According to SG4, Hg2SeTe (space group R3m) has an average volume per atom of 31.7 Å3/atom.